First-principles data

With GGA-PBEsol, we obtain for Ga7 Mg1 Sr2 in C222 (remark: doubtful: the cell and its end members may not have kept one structure) an energy of mixing from SrGa4 and SrMg4 in the I4/mmm structure of -39.26 meV/atom.